Formula; Symmetry; System; Functional; Remark; Electron band mass [m₀]
hexagonal NbNaS2; P-6m2, no. 187; (0001) in-plane biaxial strain of -2%; GGA-PBEsol; -; 0.47
monoclinic SnCd4SiO8; P2/m, no. 10; -; LAK; -; 0.21
orthorhombic Zn2OCl2; Fddd, no. 70; -; LDA; -; 0.30
tetragonal Ca2Sr2Sb2S; I4/mmm, no. 139; -; r2SCAN+rVV10; -; 0.27
orthorhombic AlLu3O6; Cmc2_1, no. 36; -; r²SCAN; -; 0.40
hexagonal tungsten(IV) selenide (WSe2); P-6m2, no. 187; under +1.8% shear between [11-20] and [1-100]; GFN1-xTB (tight binding); doubtful; 0.63
triclinic C16H11BrO; P1, no. 1; -; r2SCAN+D3(BJ); doubtful; 5.40
trigonal Mo2S2SeTe; P3m1, no. 156; -; r2SCAN+rVV10; -; 0.67